First-principles data

Calculations on Se substituting for O (site 2 of 3) in Te4O9 in R-3 (1 in 18) with r2SCAN+D3(BJ) (remark: doubtful: a label or description may not fit the structure that was computed) yield an avg. dopant–NN distance (2 neighbors) of 2.517 Å.
Calculations on a Se substitutional on Te in SiTeI in C2/m (8.33% Se-doped) with r2SCAN+D3(BJ) yield an avg. dopant–NN distance (2 neighbors) of 2.327 Å.